First-principles data

## MnFeNi2(100) surface (I-4m2), 5.2 Å film
DFT-PBEsol results
remark: not the ground state
density of electronic states g(E) within roughly 0.2 eV on either side of the Fermi level: 1.192 states/eV per atom
spin polarization near the Fermi level: -24.44 %
maximum atom-resolved spin moment: 3.423 μB

## tantalum metal, thin (111)-oriented layer, about 13 Å thick
DFT (LDA) results
density of electronic states g(E) within roughly 0.2 eV on either side of the Fermi level: 1.234 states/eV per atom

## tetragonal CsO2 (I4/mmm), (100) surface, 4.5 Å film
DFT-PBE results
density of electronic states g(E) within roughly 0.2 eV on either side of the Fermi level: 2.089 states/eV per atom

## Pt2SeTe3 (Cm)
DFT-PBEsol results
density of electronic states g(E) within roughly 0.2 eV on either side of the Fermi level: 0.388 states/eV per atom

## L12 AuCu3
DFT-PBEsol results
density of electronic states g(E) within roughly 0.2 eV on either side of the Fermi level: 0.293 states/eV per atom
average band velocity magnitude at E_F: 8.471 10⁵ m/s

## ScPdZn(100) surface (Cmcm), 6.4 Å film
DFT-PBEsol results
density of electronic states g(E) within roughly 0.2 eV on either side of the Fermi level: 0.784 states/eV per atom

## Hf2Al3 (Fdd2)
r²SCAN+rVV10 results
density of electronic states g(E) within roughly 0.2 eV on either side of the Fermi level: 0.466 states/eV per atom

## ZrHfN2 (P4/mmm)
DFT (LDA) results
density of electronic states g(E) within roughly 0.2 eV on either side of the Fermi level: 0.293 states/eV per atom
average band velocity magnitude at E_F: 10.72 10⁵ m/s

## TiNbCN(010) surface (C2/m), 6.1 Å film
DFT-r2SCAN results
density of electronic states g(E) within roughly 0.2 eV on either side of the Fermi level: 0.427 states/eV per atom

## dinickel boride(100) surface (I4/mcm), 5.0 Å film
DFT-PBEsol results
density of electronic states g(E) within roughly 0.2 eV on either side of the Fermi level: 0.636 states/eV per atom

## La2Ni2I(11-20) surface (P-6m2), 4.1 Å film
DFT-r2SCAN results
remark: doubtful
density of electronic states g(E) within roughly 0.2 eV on either side of the Fermi level: 0.490 states/eV per atom

## TiTa(010) surface (Cmmm), 6.9 Å film
RPBE results
density of electronic states g(E) within roughly 0.2 eV on either side of the Fermi level: 1.727 states/eV per atom

## PtPdGeSi (Pmc2_1)
DFT-PBE results
density of electronic states g(E) within roughly 0.2 eV on either side of the Fermi level: 0.259 states/eV per atom

## PtCoO2 delafossite
DFT-PBEsol results
remark: doubtful
density of electronic states g(E) within roughly 0.2 eV on either side of the Fermi level: 0.163 states/eV per atom
average band velocity magnitude at E_F: 6.644 10⁵ m/s

## CoCu (R-3m), (11-20) surface, 8.6 Å film
DFT-PBEsol results
density of electronic states g(E) within roughly 0.2 eV on either side of the Fermi level: 1.036 states/eV per atom
spin polarization near the Fermi level: -65.12 %
maximum atom-resolved spin moment: 1.789 μB

## Ag2In3 (P-3m1), (0001) surface, 17.5 Å film
DFT (LDA) results
remark: doubtful
density of electronic states g(E) within roughly 0.2 eV on either side of the Fermi level: 0.326 states/eV per atom

## rock-salt titanium mononitride(110) surface, 7.4 Å film
rev-vdW-DF2 results
density of electronic states g(E) within roughly 0.2 eV on either side of the Fermi level: 0.535 states/eV per atom

## copper monoselenide (P4/nmm), 2D form, 2 layers
DFT-PBE results
density of electronic states g(E) within roughly 0.2 eV on either side of the Fermi level: 0.718 states/eV per atom

## Pt2Al3(10-10) surface (P-3m1), 7.3 Å film
DFT-PBEsol results
remark: doubtful: the k-mesh, or the interpolation on it, may be too coarse
density of electronic states g(E) within roughly 0.2 eV on either side of the Fermi level: 0.274 states/eV per atom

## ZrTiSe4 (P2/m)
PBE+D3(BJ) results
density of electronic states g(E) within roughly 0.2 eV on either side of the Fermi level: 0.217 states/eV per atom

## molybdenum, thin (110)-oriented layer, about 9 Å thick
DFT-PBE results
density of electronic states g(E) within roughly 0.2 eV on either side of the Fermi level: 0.981 states/eV per atom

## YTaC2(10-10) surface (R-3m), 4.7 Å film
DFT (LDA) results
density of electronic states g(E) within roughly 0.2 eV on either side of the Fermi level: 0.848 states/eV per atom

## alpha-Bi2Pd (C2/m), (001) surface, 11.2 Å film
DFT-r2SCAN results
remark: doubtful
density of electronic states g(E) within roughly 0.2 eV on either side of the Fermi level: 0.480 states/eV per atom

## Hf2CO(10-10) surface (R-3m), 4.7 Å film
DFT-PBE results
density of electronic states g(E) within roughly 0.2 eV on either side of the Fermi level: 0.431 states/eV per atom

## rock-salt SnAs (Fm-3m), (110) surface, 10.1 Å film
DFT-PBEsol results
remark: doubtful
density of electronic states g(E) within roughly 0.2 eV on either side of the Fermi level: 0.677 states/eV per atom

## MgPb (Pmma)
DFT-PBE results
remark: doubtful
density of electronic states g(E) within roughly 0.2 eV on either side of the Fermi level: 0.397 states/eV per atom

## Ni2CuSn(001) surface (Cmcm), 4.3 Å film
DFT-PBE results
density of electronic states g(E) within roughly 0.2 eV on either side of the Fermi level: 0.631 states/eV per atom

## Ti2Ag(001) surface (I4/mmm), 17.8 Å film
LDA (VWN) results
density of electronic states g(E) within roughly 0.2 eV on either side of the Fermi level: 1.282 states/eV per atom

## hcp copper(0001) surface, 14.9 Å film
rSCAN results
density of electronic states g(E) within roughly 0.2 eV on either side of the Fermi level: 0.333 states/eV per atom

## AlCu (R-3m)
RPBE results
density of electronic states g(E) within roughly 0.2 eV on either side of the Fermi level: 0.308 states/eV per atom
average band velocity magnitude at E_F: 9.578 10⁵ m/s

## covellite cupric sulfide(0001) surface (P6_3/mmc), 22.0 Å film
DFT-PBE results
density of electronic states g(E) within roughly 0.2 eV on either side of the Fermi level: 0.260 states/eV per atom

## Ni2In3, thin (0001)-oriented layer, about 11 Å thick, with Si for the outermost In
DFT-PBEsol results
remark: doubtful
density of electronic states g(E) within roughly 0.2 eV on either side of the Fermi level: 0.387 states/eV per atom